Relaxed structures from a DFT study of the ligand transfer F* + HCOOH → HCOO* + HF, which hands HCOO to a top Ga atom (originally bonded to 5 F) on GaF3(01-12) at its fivefold site

They can include metastable forms and reference structures, such as a clean host or a free molecule. Learned potentials proposed many of the starting structures, and made any amorphous part.

A slab (CF144Ga48H2O2), relaxed in r2SCAN+rVV10 with the first 56 atoms held:
197
Lattice="14.2072 0 0 0.9766 14.1736 0 0 0 25" pbc="T T F"
F 6.819 0.623 6
F 13.922 0.623 6
F 3.511 4.167 6.001
F 10.614 4.166 6
F 7.306 7.71 6
F 14.411 7.71 6.001
F 3.999 11.253 6.001
F 11.103 11.253 6
F 2.131 0.551 7.268
F 9.235 0.551 7.268
F 4.355 1.89 7.332
F 11.459 1.89 7.331
F 5.927 4.095 7.269
F 13.031 4.095 7.268
F 1.047 5.433 7.332
F 8.151 5.433 7.331
F 2.62 7.638 7.269
F 9.723 7.638 7.268
F 4.843 8.977 7.332
F 11.947 8.977 7.331
F 6.415 11.182 7.269
F 13.519 11.181 7.268
F 1.536 12.52 7.332
F 8.639 12.52 7.331
Ga 0.254 0.226 7.605
Ga 7.357 0.226 7.605
Ga 4.05 3.77 7.606
Ga 11.153 3.77 7.605
Ga 0.742 7.313 7.606
Ga 7.846 7.313 7.605
Ga 4.538 10.857 7.606
Ga 11.642 10.857 7.605
Ga 3.792 0.278 8.02
Ga 10.896 0.278 8.02
Ga 0.484 3.821 8.02
Ga 7.588 3.821 8.02
Ga 4.28 7.365 8.02
Ga 11.384 7.365 8.02
Ga 0.973 10.908 8.02
Ga 8.076 10.908 8.02
F 7.137 2.047 8.249
F 14.241 2.047 8.249
F 2.252 3.317 8.225
F 9.355 3.317 8.225
F 3.829 5.591 8.25
F 10.933 5.591 8.249
F 6.048 6.86 8.226
F 13.151 6.86 8.225
F 7.626 9.134 8.249
F 14.729 9.134 8.25
F 2.74 10.403 8.226
F 9.844 10.403 8.225
F 4.318 12.678 8.249
F 11.421 12.678 8.249
F 6.536 13.947 8.225
F 13.639 13.947 8.225
F 4.576 3.44 9.461
F 11.673 3.446 9.464
F 1.239 7.016 9.499
F 8.374 6.989 9.461
F 5.063 10.534 9.464
F 12.161 10.537 9.467
F 1.752 14.073 9.463
F 8.854 14.078 9.466
F 3.418 0.877 9.711
F 10.519 0.878 9.71
F 7.216 4.423 9.71
F 14.314 4.416 9.708
F 3.916 7.973 9.707
F 11.028 7.97 9.712
F 7.702 11.512 9.709
F 14.806 11.499 9.713
F 6.267 7.975 10.845
F 5.767 0.885 10.861
F 12.869 0.888 10.858
F 1.013 2.233 10.86
F 8.115 2.244 10.876
F 2.464 4.417 10.852
F 9.565 4.429 10.861
F 4.83 5.777 10.858
F 11.914 5.787 10.872
F 13.375 7.983 10.926
F 1.505 9.32 10.924
F 8.609 9.334 10.869
F 2.952 11.512 10.852
F 10.051 11.522 10.858
F 5.296 12.871 10.879
F 12.398 12.876 10.876
Ga 0.466 0.463 11.214
Ga 7.571 0.468 11.218
Ga 4.268 4.01 11.209
Ga 11.372 4.012 11.216
Ga 8.066 7.556 11.211
Ga 4.751 11.092 11.216
Ga 11.855 11.098 11.22
Ga 0.97 7.543 11.298
Ga 4.024 0.471 11.479
Ga 11.128 0.474 11.48
Ga 0.719 4.004 11.471
Ga 7.823 4.019 11.479
Ga 4.527 7.552 11.469
Ga 11.623 7.563 11.483
Ga 1.205 11.1 11.48
Ga 8.31 11.105 11.477
F 2.215 0.052 11.829
F 9.318 0.056 11.83
F 3.738 2.301 11.839
F 10.832 2.302 11.837
F 6.014 3.596 11.829
F 13.114 3.585 11.826
F 0.417 5.815 11.842
F 7.532 5.847 11.839
F 2.739 7.096 11.811
F 9.81 7.14 11.82
F 4.237 9.38 11.845
F 11.314 9.393 11.84
F 6.502 10.683 11.826
F 13.6 10.689 11.835
F 0.908 12.934 11.829
F 8.016 12.933 11.841
F 0.096 1.1 12.984
F 7.201 1.105 12.989
F 11.001 4.645 12.987
F 3.898 4.652 12.978
F 7.7 8.198 12.979
F 4.387 11.727 12.989
F 11.474 11.742 12.986
F 0.691 8.101 13.093
F 4.562 0.129 13.237
F 11.661 0.135 13.238
F 1.255 3.618 13.218
F 8.357 3.676 13.237
F 5.103 7.205 13.212
F 12.134 7.212 13.236
F 1.768 10.811 13.225
F 8.842 10.765 13.237
F 2.479 1.035 14.447
F 6.272 4.576 14.45
F 1.554 5.916 14.388
F 3.042 8.141 14.394
F 10.068 8.117 14.45
F 6.751 11.656 14.447
F 13.849 11.704 14.433
F 9.574 1.025 14.46
F 4.867 2.439 14.461
F 11.949 2.44 14.472
F 13.376 4.551 14.48
F 8.657 5.981 14.476
F 5.353 9.531 14.546
F 12.43 9.542 14.482
F 2.043 13.084 14.49
F 9.129 13.072 14.485
Ga 0.674 0.704 14.674
Ga 7.773 0.697 14.678
Ga 4.475 4.235 14.66
Ga 11.567 4.238 14.677
Ga 8.272 7.781 14.666
Ga 4.949 11.338 14.682
Ga 12.057 11.337 14.672
Ga 1.237 7.718 14.873
Ga 4.276 0.685 15.09
Ga 11.379 0.679 15.096
Ga 0.986 4.218 15.057
Ga 8.074 4.221 15.093
Ga 4.768 7.758 15.057
Ga 11.874 7.765 15.089
Ga 1.439 11.316 15.077
Ga 8.554 11.305 15.093
F 6.623 7.319 15.345
F 13.68 7.291 15.343
F 0.94 9.515 15.33
F 6.129 0.247 15.376
F 13.236 0.256 15.373
F 0.526 2.375 15.44
F 7.612 2.373 15.435
F 2.845 3.777 15.373
F 9.922 3.777 15.374
F 4.309 5.915 15.435
F 11.394 5.904 15.437
F 8.104 9.45 15.433
F 3.313 10.878 15.386
F 10.409 10.888 15.376
F 4.798 13.011 15.444
F 11.892 13.008 15.443
O 1.927 7.445 16.622
F 11.03 1.25 16.703
F 3.925 1.26 16.696
F 0.679 4.761 16.698
F 7.704 4.786 16.699
F 11.502 8.312 16.703
F 1.106 11.87 16.697
F 8.177 11.854 16.702
F 4.587 8.226 16.772
C 1.958 6.981 17.765
H 3.735 7.494 17.923
H 1.101 6.503 18.238
O 3.027 7.045 18.475

A slab (CF144Ga48H2O2), relaxed in r2SCAN+rVV10 with the first 56 atoms held:
197
Lattice="14.2072 0 0 0.9766 14.1736 0 0 0 25" pbc="T T F"
F 6.819 0.623 6
F 13.922 0.623 6
F 3.511 4.167 6.001
F 10.614 4.166 6
F 7.306 7.71 6
F 14.411 7.71 6
F 3.999 11.253 6
F 11.103 11.253 6
F 2.131 0.551 7.268
F 9.235 0.551 7.268
F 4.355 1.89 7.332
F 11.459 1.89 7.331
F 5.927 4.095 7.269
F 13.031 4.095 7.268
F 1.047 5.433 7.332
F 8.151 5.433 7.331
F 2.62 7.638 7.269
F 9.723 7.638 7.268
F 4.843 8.977 7.332
F 11.947 8.977 7.331
F 6.415 11.182 7.269
F 13.519 11.181 7.268
F 1.536 12.52 7.332
F 8.639 12.52 7.331
Ga 0.254 0.226 7.605
Ga 7.357 0.226 7.605
Ga 4.05 3.77 7.606
Ga 11.153 3.77 7.605
Ga 0.742 7.313 7.606
Ga 7.846 7.313 7.605
Ga 4.538 10.857 7.606
Ga 11.642 10.857 7.605
Ga 3.792 0.278 8.02
Ga 10.896 0.278 8.02
Ga 0.484 3.821 8.02
Ga 7.588 3.821 8.02
Ga 4.28 7.365 8.02
Ga 11.384 7.365 8.02
Ga 0.973 10.908 8.02
Ga 8.076 10.908 8.02
F 7.137 2.047 8.249
F 14.241 2.047 8.249
F 2.252 3.317 8.225
F 9.355 3.317 8.225
F 3.829 5.591 8.25
F 10.933 5.591 8.249
F 6.048 6.86 8.226
F 13.151 6.86 8.225
F 7.626 9.134 8.249
F 14.729 9.134 8.25
F 2.74 10.403 8.226
F 9.844 10.403 8.225
F 4.318 12.678 8.249
F 11.421 12.678 8.249
F 6.536 13.947 8.225
F 13.639 13.947 8.225
F 4.576 3.444 9.463
F 11.672 3.445 9.464
F 1.24 7.014 9.497
F 8.372 6.992 9.466
F 5.062 10.535 9.465
F 12.161 10.534 9.465
F 1.75 14.071 9.462
F 8.855 14.079 9.466
F 3.419 0.877 9.711
F 10.52 0.878 9.71
F 7.217 4.425 9.71
F 14.318 4.416 9.709
F 3.929 7.964 9.713
F 11.017 7.977 9.706
F 7.701 11.512 9.709
F 14.802 11.5 9.711
F 5.768 0.885 10.86
F 12.868 0.885 10.859
F 1.013 2.23 10.859
F 8.118 2.245 10.873
F 2.467 4.418 10.855
F 9.567 4.432 10.861
F 4.838 5.777 10.871
F 11.911 5.788 10.867
F 6.273 7.982 10.871
F 13.374 7.978 10.93
F 1.502 9.319 10.91
F 8.608 9.335 10.874
F 2.948 11.512 10.85
F 10.048 11.522 10.854
F 5.297 12.871 10.877
F 12.396 12.875 10.876
Ga 0.466 0.461 11.214
Ga 7.571 0.47 11.218
Ga 4.271 4.01 11.215
Ga 11.372 4.011 11.215
Ga 8.069 7.556 11.22
Ga 4.748 11.093 11.218
Ga 11.852 11.099 11.216
Ga 0.977 7.54 11.294
Ga 4.024 0.47 11.48
Ga 11.127 0.474 11.48
Ga 0.723 4.001 11.473
Ga 7.823 4.019 11.476
Ga 4.532 7.551 11.487
Ga 11.619 7.565 11.464
Ga 1.203 11.096 11.477
Ga 8.307 11.107 11.477
F 2.215 0.049 11.827
F 9.317 0.056 11.829
F 3.738 2.299 11.839
F 10.832 2.302 11.839
F 6.019 3.591 11.829
F 13.115 3.583 11.818
F 0.418 5.814 11.842
F 7.533 5.848 11.841
F 2.743 7.091 11.811
F 9.811 7.145 11.829
F 4.228 9.382 11.84
F 11.311 9.393 11.837
F 6.501 10.685 11.827
F 13.596 10.685 11.829
F 0.907 12.929 11.829
F 8.016 12.935 11.841
F 0.093 1.092 12.984
F 7.204 1.109 12.989
F 3.903 4.643 12.986
F 11.004 4.645 12.988
F 7.754 8.2 13.004
F 4.382 11.735 12.986
F 11.464 11.735 12.983
F 0.709 8.107 13.079
F 4.567 0.132 13.237
F 11.656 0.126 13.238
F 1.262 3.605 13.215
F 8.362 3.673 13.232
F 5.106 7.213 13.232
F 12.062 7.211 13.233
F 1.758 10.799 13.223
F 8.846 10.773 13.237
F 2.476 1.022 14.441
F 13.379 4.534 14.432
F 1.6 5.893 14.377
F 8.666 5.988 14.442
F 3.037 8.14 14.402
F 6.749 11.676 14.449
F 13.834 11.677 14.415
F 9.574 1.026 14.461
F 4.857 2.441 14.479
F 11.954 2.427 14.473
F 6.276 4.566 14.458
F 5.364 9.537 14.474
F 12.394 9.521 14.493
F 2.03 13.072 14.495
F 9.13 13.078 14.484
Ga 0.672 0.695 14.674
Ga 7.771 0.705 14.68
Ga 4.469 4.242 14.677
Ga 11.58 4.226 14.672
Ga 8.259 7.773 14.705
F 10.085 8.101 14.748
Ga 4.943 11.323 14.678
Ga 12.045 11.333 14.668
Ga 1.278 7.704 14.856
Ga 4.272 0.677 15.091
Ga 11.377 0.672 15.099
Ga 0.99 4.215 15.055
Ga 8.081 4.227 15.082
Ga 11.923 7.728 15.085
Ga 4.772 7.772 15.093
Ga 1.429 11.299 15.075
Ga 8.54 11.318 15.09
F 13.714 7.188 15.199
F 0.913 9.496 15.332
F 13.232 0.246 15.372
F 6.13 0.254 15.379
F 0.527 2.365 15.437
F 7.62 2.381 15.44
F 2.838 3.772 15.392
F 9.932 3.782 15.364
F 4.318 5.916 15.437
F 6.629 7.305 15.384
F 8.073 9.468 15.418
F 3.298 10.872 15.374
F 10.403 10.882 15.382
F 4.793 12.999 15.437
F 11.889 13 15.444
F 11.422 5.89 15.466
F 3.912 1.235 16.7
F 11.026 1.24 16.706
F 0.591 4.75 16.679
F 7.752 4.823 16.686
O 1.759 7.331 16.674
F 4.518 8.348 16.718
F 1.05 11.85 16.686
F 8.198 11.863 16.707
F 12.013 8.226 16.791
H 13.566 7.78 17.405
C 1.196 7.178 17.765
O 14.194 7.451 18.099
H 1.783 6.786 18.596

A slab (CF144Ga48H2O2), relaxed in r2SCAN+rVV10 with the first 56 atoms held:
197
Lattice="14.2072 0 0 0.9766 14.1736 0 0 0 25" pbc="T T F"
F 6.819 0.623 6
F 13.922 0.623 6
F 3.511 4.167 6.001
F 10.614 4.166 6
F 7.306 7.71 6
F 14.411 7.71 6
F 3.999 11.253 6
F 11.103 11.253 6
F 2.131 0.551 7.268
F 9.235 0.551 7.268
F 4.355 1.89 7.332
F 11.459 1.89 7.331
F 5.927 4.095 7.269
F 13.031 4.095 7.268
F 1.047 5.433 7.332
F 8.151 5.433 7.331
F 2.62 7.638 7.269
F 9.723 7.638 7.268
F 4.843 8.977 7.332
F 11.947 8.977 7.331
F 6.415 11.182 7.269
F 13.519 11.181 7.268
F 1.536 12.52 7.332
F 8.639 12.52 7.331
Ga 0.254 0.226 7.605
Ga 7.357 0.226 7.605
Ga 4.05 3.77 7.606
Ga 11.153 3.77 7.605
Ga 0.742 7.313 7.606
Ga 7.846 7.313 7.605
Ga 4.538 10.857 7.606
Ga 11.642 10.857 7.605
Ga 3.792 0.278 8.02
Ga 10.896 0.278 8.02
Ga 0.484 3.821 8.02
Ga 7.588 3.821 8.02
Ga 4.28 7.365 8.02
Ga 11.384 7.365 8.02
Ga 0.973 10.908 8.02
Ga 8.076 10.908 8.02
F 7.137 2.047 8.249
F 14.241 2.047 8.249
F 2.252 3.317 8.225
F 9.355 3.317 8.225
F 3.829 5.591 8.25
F 10.933 5.591 8.249
F 6.048 6.86 8.226
F 13.151 6.86 8.225
F 7.626 9.134 8.249
F 14.729 9.134 8.25
F 2.74 10.403 8.226
F 9.844 10.403 8.225
F 4.318 12.678 8.249
F 11.421 12.678 8.249
F 6.536 13.947 8.225
F 13.639 13.947 8.225
F 4.573 3.441 9.463
F 11.671 3.447 9.465
F 1.237 7.016 9.499
F 8.374 6.991 9.462
F 5.066 10.532 9.461
F 12.164 10.538 9.468
F 1.75 14.07 9.463
F 8.855 14.078 9.466
F 3.415 0.877 9.71
F 10.521 0.878 9.71
F 7.216 4.422 9.71
F 14.319 4.407 9.713
F 3.917 7.972 9.707
F 11.027 7.972 9.711
F 7.705 11.512 9.71
F 14.795 11.506 9.708
F 6.267 7.977 10.847
F 2.951 11.512 10.84
F 5.767 0.884 10.858
F 12.87 0.885 10.862
F 1.014 2.228 10.874
F 8.116 2.243 10.877
F 2.462 4.412 10.861
F 9.564 4.429 10.861
F 4.83 5.776 10.861
F 11.913 5.787 10.872
F 13.375 7.984 10.924
F 1.501 9.321 10.922
F 8.609 9.335 10.871
F 10.054 11.525 10.862
F 5.298 12.871 10.871
F 12.401 12.877 10.876
Ga 0.467 0.461 11.214
Ga 7.571 0.468 11.218
Ga 4.267 4.009 11.214
Ga 11.371 4.013 11.218
Ga 8.066 7.556 11.213
Ga 4.752 11.092 11.211
Ga 11.857 11.1 11.22
Ga 0.969 7.538 11.3
Ga 4.024 0.47 11.477
Ga 11.126 0.476 11.481
Ga 0.718 4 11.484
Ga 7.822 4.019 11.48
Ga 4.527 7.551 11.471
Ga 11.623 7.564 11.481
Ga 1.205 11.101 11.461
Ga 8.312 11.105 11.479
F 2.215 0.043 11.826
F 9.317 0.054 11.83
F 3.737 2.296 11.84
F 10.83 2.302 11.839
F 6.014 3.592 11.828
F 13.111 3.578 11.824
F 0.414 5.811 11.844
F 7.531 5.847 11.838
F 2.74 7.093 11.806
F 9.81 7.142 11.819
F 4.231 9.383 11.837
F 11.316 9.397 11.838
F 6.502 10.686 11.826
F 13.604 10.698 11.845
F 0.912 12.931 11.835
F 8.015 12.933 11.841
F 0.09 1.072 12.995
F 7.195 1.104 12.989
F 3.898 4.644 12.984
F 10.997 4.645 12.988
F 7.703 8.198 12.982
F 4.384 11.738 12.978
F 11.491 11.753 12.988
F 0.694 8.085 13.091
F 4.562 0.127 13.235
F 11.659 0.141 13.242
F 1.245 3.614 13.234
F 8.354 3.675 13.238
F 5.104 7.203 13.212
F 12.128 7.215 13.234
F 1.771 10.838 13.212
F 8.853 10.771 13.236
F 2.462 1.009 14.426
F 9.565 1.035 14.448
F 13.369 4.557 14.448
F 1.564 5.908 14.407
F 3.029 8.128 14.386
F 6.766 11.671 14.438
F 4.847 2.436 14.48
F 11.947 2.446 14.49
F 6.266 4.561 14.456
F 8.647 5.983 14.471
F 10.067 8.115 14.464
F 5.377 9.532 14.465
F 12.438 9.554 14.456
F 13.863 11.728 14.514
F 9.13 13.079 14.491
F 2.024 13.077 14.645
Ga 0.659 0.719 14.692
Ga 7.763 0.702 14.68
Ga 4.463 4.24 14.675
Ga 11.569 4.251 14.682
Ga 8.269 7.783 14.672
Ga 4.969 11.322 14.66
Ga 12.053 11.338 14.677
Ga 1.248 7.696 14.881
Ga 4.263 0.675 15.086
Ga 11.36 0.69 15.096
Ga 0.974 4.225 15.084
Ga 8.071 4.224 15.094
Ga 4.772 7.768 15.057
Ga 11.882 7.77 15.087
Ga 1.454 11.294 15.052
Ga 8.558 11.309 15.095
F 13.681 7.282 15.325
F 0.91 9.501 15.271
F 3.322 10.851 15.348
F 6.118 0.252 15.38
F 13.219 0.259 15.389
F 7.611 2.373 15.443
F 2.833 3.776 15.385
F 9.922 3.786 15.372
F 4.318 5.921 15.431
F 11.392 5.917 15.445
F 6.624 7.33 15.365
F 8.102 9.46 15.429
F 10.41 10.886 15.38
F 4.797 12.989 15.429
F 11.879 13.012 15.437
F 0.519 2.371 15.459
F 3.873 1.223 16.692
F 11 1.234 16.71
F 0.59 4.727 16.707
F 7.71 4.789 16.701
O 1.814 7.398 16.692
F 4.477 8.346 16.691
F 11.532 8.37 16.686
F 8.185 11.858 16.704
F 1.185 11.493 16.794
H 1.518 9.829 17.391
C 2.122 7.992 17.732
O 1.921 9.22 18.057
H 2.602 7.425 18.529

A slab (CF143Ga48HO2), relaxed in r2SCAN+rVV10 with the first 56 atoms held:
195
Lattice="14.2072 0 0 0.9766 14.1736 0 0 0 25" pbc="T T F"
F 6.819 0.623 6
F 13.922 0.623 6
F 3.511 4.167 6.001
F 10.614 4.166 6
F 7.306 7.71 6
F 14.411 7.71 6.001
F 3.999 11.253 6.001
F 11.103 11.253 6
F 2.131 0.551 7.268
F 9.235 0.551 7.268
F 4.355 1.89 7.332
F 11.459 1.89 7.331
F 5.927 4.095 7.269
F 13.031 4.095 7.268
F 1.047 5.433 7.332
F 8.151 5.433 7.331
F 2.62 7.638 7.269
F 9.723 7.638 7.268
F 4.843 8.977 7.332
F 11.947 8.977 7.331
F 6.415 11.182 7.269
F 13.519 11.181 7.268
F 1.536 12.52 7.332
F 8.639 12.52 7.331
Ga 0.254 0.226 7.605
Ga 7.357 0.226 7.605
Ga 4.05 3.77 7.606
Ga 11.153 3.77 7.605
Ga 0.742 7.313 7.606
Ga 7.846 7.313 7.605
Ga 4.538 10.857 7.606
Ga 11.642 10.857 7.605
Ga 3.792 0.278 8.02
Ga 10.896 0.278 8.02
Ga 0.484 3.821 8.02
Ga 7.588 3.821 8.02
Ga 4.28 7.365 8.02
Ga 11.384 7.365 8.02
Ga 0.973 10.908 8.02
Ga 8.076 10.908 8.02
F 7.137 2.047 8.249
F 14.241 2.047 8.249
F 2.252 3.317 8.225
F 9.355 3.317 8.225
F 3.829 5.591 8.25
F 10.933 5.591 8.249
F 6.048 6.86 8.226
F 13.151 6.86 8.225
F 7.626 9.134 8.249
F 14.729 9.134 8.25
F 2.74 10.403 8.226
F 9.844 10.403 8.225
F 4.318 12.678 8.249
F 11.421 12.678 8.249
F 6.536 13.947 8.225
F 13.639 13.947 8.225
F 4.578 3.438 9.459
F 11.675 3.443 9.464
F 1.236 7.02 9.501
F 8.371 6.99 9.462
F 5.061 10.537 9.467
F 12.162 10.54 9.468
F 1.749 14.072 9.466
F 8.857 14.078 9.466
F 3.417 0.877 9.711
F 10.523 0.879 9.711
F 7.218 4.422 9.711
F 14.301 4.419 9.701
F 3.92 7.967 9.71
F 11.022 7.977 9.707
F 7.705 11.512 9.71
F 14.811 11.496 9.717
F 2.463 4.415 10.845
F 5.769 0.885 10.859
F 12.872 0.89 10.868
F 1.007 2.23 10.851
F 8.12 2.243 10.874
F 9.569 4.431 10.863
F 4.831 5.775 10.862
F 11.91 5.788 10.861
F 6.264 7.974 10.851
F 13.373 7.986 10.925
F 1.505 9.322 10.929
F 8.607 9.334 10.872
F 2.95 11.515 10.862
F 10.052 11.525 10.862
F 5.297 12.872 10.878
F 12.401 12.878 10.878
Ga 0.468 0.461 11.22
Ga 7.574 0.468 11.217
Ga 4.271 4.009 11.204
Ga 11.374 4.013 11.212
Ga 8.063 7.556 11.213
Ga 4.751 11.092 11.221
Ga 11.856 11.1 11.222
Ga 0.968 7.547 11.305
Ga 0.717 4.004 11.45
Ga 4.026 0.47 11.478
Ga 11.13 0.476 11.482
Ga 7.825 4.017 11.479
Ga 4.525 7.551 11.48
Ga 11.618 7.566 11.472
Ga 1.207 11.099 11.491
Ga 8.311 11.105 11.48
F 2.217 0.056 11.833
F 9.321 0.058 11.833
F 3.738 2.3 11.835
F 10.834 2.305 11.838
F 6.018 3.59 11.825
F 13.115 3.592 11.833
F 0.406 5.811 11.825
F 7.532 5.844 11.84
F 2.736 7.091 11.808
F 9.806 7.138 11.813
F 4.23 9.381 11.843
F 11.311 9.396 11.837
F 6.503 10.685 11.828
F 13.6 10.691 11.839
F 0.91 12.933 11.838
F 8.017 12.934 11.841
F 0.104 1.103 12.998
F 7.204 1.106 12.987
F 3.895 4.639 12.973
F 11.024 4.651 12.989
F 7.699 8.194 12.982
F 4.391 11.736 12.99
F 11.482 11.748 12.99
F 0.694 8.102 13.098
F 4.565 0.138 13.237
F 11.671 0.137 13.241
F 1.236 3.58 13.195
F 8.38 3.675 13.231
F 5.092 7.201 13.224
F 12.115 7.206 13.221
F 1.76 10.804 13.242
F 8.846 10.767 13.239
F 1.545 5.881 14.254
F 6.297 4.584 14.404
F 3.021 8.092 14.418
F 10.06 8.129 14.442
F 2.482 1.05 14.452
F 9.579 1.027 14.458
F 4.886 2.44 14.474
F 11.952 2.448 14.451
F 8.668 5.984 14.485
F 5.36 9.532 14.47
F 12.428 9.54 14.471
F 6.759 11.664 14.461
F 13.859 11.678 14.456
F 2.031 13.092 14.518
F 9.138 13.074 14.477
Ga 4.507 4.239 14.646
F 13.389 4.536 14.62
Ga 0.686 0.719 14.689
Ga 7.776 0.695 14.675
Ga 11.554 4.235 14.684
Ga 8.265 7.784 14.672
Ga 4.957 11.324 14.68
Ga 12.064 11.338 14.676
Ga 1.248 7.677 14.881
Ga 1.032 4.234 15.002
Ga 4.284 0.677 15.093
Ga 11.382 0.686 15.092
Ga 8.076 4.223 15.086
Ga 4.772 7.768 15.083
Ga 11.859 7.771 15.07
Ga 1.451 11.287 15.104
Ga 8.56 11.308 15.098
F 2.858 3.767 15.343
F 13.654 7.263 15.277
F 6.135 0.244 15.38
F 13.25 0.31 15.399
F 7.613 2.372 15.425
F 9.918 3.767 15.384
F 4.325 5.892 15.436
F 11.376 5.902 15.429
F 6.63 7.316 15.361
F 0.986 9.465 15.39
F 8.106 9.458 15.436
F 3.321 10.875 15.385
F 10.418 10.894 15.379
F 4.799 13.007 15.433
F 11.91 13.017 15.443
F 0.565 2.428 15.468
F 3.919 1.259 16.693
F 11.042 1.278 16.695
F 7.681 4.768 16.691
O 1.646 7.069 16.662
F 4.487 8.315 16.71
F 11.508 8.298 16.695
F 1.096 11.868 16.707
F 8.206 11.875 16.705
O 0.896 4.925 16.753
C 1.313 6.016 17.251
H 1.386 6.028 18.343

A slab (CF144Ga48H2O2), relaxed in r2SCAN+rVV10 with the first 56 atoms held:
197
Lattice="14.2072 0 0 0.9766 14.1736 0 0 0 25" pbc="T T F"
F 6.819 0.623 6
F 13.922 0.623 6
F 3.511 4.167 6.001
F 10.614 4.166 6
F 7.306 7.71 6
F 14.411 7.71 6.001
F 3.999 11.253 6.001
F 11.103 11.253 6
F 2.131 0.551 7.268
F 9.235 0.551 7.268
F 4.355 1.89 7.332
F 11.459 1.89 7.331
F 5.927 4.095 7.269
F 13.031 4.095 7.268
F 1.047 5.433 7.332
F 8.151 5.433 7.331
F 2.62 7.638 7.269
F 9.723 7.638 7.268
F 4.843 8.977 7.332
F 11.947 8.977 7.331
F 6.415 11.182 7.269
F 13.519 11.181 7.268
F 1.536 12.52 7.332
F 8.639 12.52 7.331
Ga 0.254 0.226 7.605
Ga 7.357 0.226 7.605
Ga 4.05 3.77 7.606
Ga 11.153 3.77 7.605
Ga 0.742 7.313 7.606
Ga 7.846 7.313 7.605
Ga 4.538 10.857 7.606
Ga 11.642 10.857 7.605
Ga 3.792 0.278 8.02
Ga 10.896 0.278 8.02
Ga 0.484 3.821 8.02
Ga 7.588 3.821 8.02
Ga 4.28 7.365 8.02
Ga 11.384 7.365 8.02
Ga 0.973 10.908 8.02
Ga 8.076 10.908 8.02
F 7.137 2.047 8.249
F 14.241 2.047 8.249
F 2.252 3.317 8.225
F 9.355 3.317 8.225
F 3.829 5.591 8.25
F 10.933 5.591 8.249
F 6.048 6.86 8.226
F 13.151 6.86 8.225
F 7.626 9.134 8.249
F 14.729 9.134 8.25
F 2.74 10.403 8.226
F 9.844 10.403 8.225
F 4.318 12.678 8.249
F 11.421 12.678 8.249
F 6.536 13.947 8.225
F 13.639 13.947 8.225
F 11.679 3.442 9.461
F 4.554 3.461 9.489
F 1.235 7.023 9.502
F 8.372 6.992 9.462
F 5.058 10.531 9.465
F 12.163 10.541 9.469
F 1.749 14.07 9.465
F 8.863 14.072 9.46
F 3.397 0.883 9.699
F 10.525 0.88 9.711
F 7.226 4.423 9.71
F 14.311 4.427 9.699
F 3.92 7.958 9.714
F 11.021 7.98 9.706
F 7.701 11.513 9.709
F 14.809 11.498 9.716
F 5.77 0.875 10.841
F 1.005 2.233 10.844
F 6.262 7.974 10.85
F 5.288 12.863 10.849
F 12.875 0.893 10.872
F 8.136 2.236 10.866
F 2.474 4.425 10.905
F 9.574 4.432 10.856
F 4.831 5.769 10.905
F 11.909 5.792 10.858
F 13.369 7.994 10.923
F 1.502 9.328 10.928
F 8.603 9.336 10.872
F 2.948 11.52 10.866
F 10.05 11.527 10.86
F 12.401 12.88 10.877
Ga 0.471 0.464 11.216
Ga 7.578 0.468 11.206
Ga 11.375 4.016 11.208
Ga 8.058 7.554 11.214
Ga 4.747 11.088 11.219
Ga 11.854 11.102 11.221
Ga 4.28 4.004 11.277
Ga 0.964 7.551 11.305
Ga 4.023 0.462 11.441
Ga 0.716 4.011 11.446
Ga 11.131 0.478 11.481
Ga 7.833 4.013 11.478
Ga 4.522 7.549 11.486
Ga 11.616 7.569 11.471
Ga 1.204 11.102 11.491
Ga 8.309 11.105 11.476
F 2.217 0.057 11.838
F 9.323 0.056 11.833
F 3.729 2.272 11.831
F 10.837 2.306 11.838
F 6.043 3.551 11.813
F 13.113 3.593 11.823
F 7.536 5.84 11.84
F 14.599 5.82 11.822
F 2.729 7.1 11.817
F 9.805 7.143 11.812
F 4.224 9.385 11.84
F 11.309 9.401 11.838
F 6.5 10.694 11.832
F 13.598 10.698 11.843
F 0.909 12.938 11.838
F 8.019 12.937 11.837
F 0.124 1.108 13.002
F 7.194 1.101 12.977
F 11.028 4.655 12.984
F 7.699 8.201 12.98
F 4.389 11.743 12.994
F 11.477 11.752 12.988
F 3.984 4.57 13.07
F 0.682 8.12 13.095
F 4.555 0.049 13.189
F 11.685 0.139 13.239
F 1.204 3.574 13.187
F 8.402 3.663 13.224
F 5.099 7.233 13.226
F 12.108 7.212 13.222
F 1.761 10.809 13.245
F 8.841 10.778 13.24
F 1.529 5.898 14.237
F 4.852 2.352 14.321
F 9.595 1.047 14.422
F 6.329 4.566 14.393
F 3.011 8.129 14.413
F 11.967 2.45 14.457
F 8.674 5.99 14.462
F 10.054 8.14 14.453
F 5.359 9.549 14.479
F 12.423 9.547 14.473
F 6.756 11.693 14.461
F 13.854 11.686 14.459
F 2.023 13.101 14.499
F 9.156 13.082 14.482
F 2.497 1.018 14.599
F 13.382 4.553 14.618
Ga 0.666 0.72 14.698
Ga 7.802 0.705 14.653
Ga 11.552 4.24 14.679
Ga 8.258 7.785 14.671
Ga 4.961 11.336 14.682
Ga 12.058 11.342 14.674
Ga 4.566 4.181 14.824
Ga 1.246 7.689 14.872
Ga 4.334 0.654 14.993
Ga 1.024 4.248 14.98
Ga 11.381 0.691 15.086
Ga 8.081 4.232 15.078
Ga 4.76 7.766 15.082
Ga 11.853 7.775 15.072
Ga 1.446 11.295 15.099
Ga 8.56 11.311 15.096
F 2.8 3.717 15.279
F 13.651 7.278 15.278
F 6.152 0.232 15.358
F 13.239 0.296 15.413
F 7.614 2.365 15.425
F 9.923 3.755 15.371
F 4.287 5.928 15.402
F 11.369 5.906 15.429
F 6.628 7.32 15.366
F 0.985 9.481 15.397
F 8.096 9.468 15.429
F 3.329 10.925 15.402
F 10.414 10.898 15.385
F 11.9 13.023 15.435
F 0.534 2.425 15.46
F 4.828 13.048 15.465
F 4.985 3.554 16.614
F 11.014 1.272 16.687
F 4.16 1.389 16.671
H 4.621 2.573 16.727
F 7.764 4.793 16.695
O 0.907 4.932 16.74
O 1.647 7.081 16.652
F 4.488 8.345 16.704
F 11.509 8.304 16.698
F 1.111 11.899 16.701
F 8.194 11.887 16.698
C 1.327 6.022 17.238
H 1.417 6.028 18.329
